First-principles data

Q: What does MACE-MPA-0 (machine-learned potential) give for Mo6RhPb (Pm-3)?
A: The mean atomic volume is 16.2 Å³/atom.